First-principles data

We ran r²SCAN on Zr_C in 3C-silicon carbide (space group F-43m) (net charge +2, off-centre Zr in the optimised geometry, akin to an interstitial with an adjacent vacancy) and found that its Zr–C distance for the 3 nearest C atoms among the neighbors of Zr and of its initial site is 2.20 Å, its k_stretch(Zr–C) for the 3 nearest C neighbouring Zr or its starting site is 10.1 eV/Å², its Zr–Si distance for the 3 nearest Si atoms among the neighbors of Zr and of its initial site is 2.36 Å, its k_stretch(Zr–Si) for the 3 nearest Si neighbouring Zr or its starting site is 17.6 eV/Å², its d(Zr–Si) for the 4th closest Si atom among the neighbours of Zr and of its initial site is 3.00 Å and its Zr–Si stretching force constant for the 4th nearest Si among the neighbors of Zr and of its initial site is 1.9 eV/Å².